| Compound | Space group | System | Method | Result |
|---|---|---|---|---|
| Ti2BiS | R3m, No. 160 | - | r2SCAN | density of states at the Fermi level 0.76 per eV per atom |
| La3Pd12Ga | P4/mmm, No. 123 | - | r2SCAN | electron occupation of the 4s subshell per gallium atom 1.3; occupied Ga 4s band centre relative to E_F -6.25 eV; electron occupation of the 4p subshell per gallium atom 1.8; occupied Ga 4p band centre relative to E_F -3.92 eV |
| La5RuIn2 | Pbam | 99Ru Mössbauer spectrum | r2SCAN | ruthenium isomer shift referenced to metallic ruthenium 0.29 mm/s; ruthenium nuclear quadrupole coupling e²Qq 1.10 mm/s; Ru-site V_zz 14.2 ×10²¹ V/m²; Ru-site field-gradient asymmetry parameter 0.68 |
| Y2Fe2Sn2C | C2/m, No. 12 | - | r2SCAN | d(log moment)/d(log volume) 0.64; B 89.5 GPa |